DFT results

Nb2V3Si (space group P63/mmc); r2SCAN; cell volume per atom: 14.7 Å^3/atom
Sc₆RhN₄ (space group I4/mmm, no. 139); r2SCAN; r2SCAN square-wire resistivity ρ (w = 8 nm, T = 300 K): 20.6 micro-ohm cm
Cu2CdSiSeS3 (space group Cm); HSE06; calculated electronic band gap: 2.14 eV
In₃Te₄ (0001) surface (space group R-3m, no. 166); r2SCAN+rVV10; surface formation energy: 0.15 J/m^2
InAlO₃ (space group R3m, no. 160); r2SCAN; magnetization M: 0.00 μ_B/atom
Ti3BeB5 (space group Cmcm); r2SCAN; heat of formation: -0.87 eV/atom
CdAs₂ (space group Pna2₁, no. 33), temperature: 900, bands: hse06, carriers: electrons, doping: 19; strained cells' stresses (r2SCAN); longitudinal elastic constant cl (input to AMSET): 80 GPa
Li₃Ba₂AgTe₄ (space group Pmc2₁, no. 26); r2SCAN; density ρ: 5.13 g/cm3; cohesive energy per atom: 3.47 eV/atom
LaO(O₂) (space group Cmcm, no. 63); r2SCAN+rVV10, with PBEsol's ε∞; low-frequency dielectric constant: 21.3
Ca₂PtO₄ (space group Pbam, no. 55); r2SCAN; bulk modulus: 132 GPa
YScO₂F₂ (space group P2₁, no. 4); r2SCAN; cell volume per atom: 12.8 Å^3/atom
Zn₄Sn₃O₁₀ (space group C2/m, no. 12); r2SCAN; shear modulus: 58 GPa; Young's modulus: 154 GPa
LuSbTe3 (space group R-3m), (10-17) surface; r2SCAN+rVV10; surface formation energy: 0.53 J/m^2
CdTiO3 (space group Pna21); r2SCAN; magnetization M: 0.00 μ_B/atom
Pd3S8 (space group R-3), (10-11) surface; r2SCAN; surface formation energy: 0.31 J/m^2
LiCaTiTaO₆ (space group P-1, no. 2); r2SCAN; calculated minimum vertical gap between the valence and conduction bands: 2.98 eV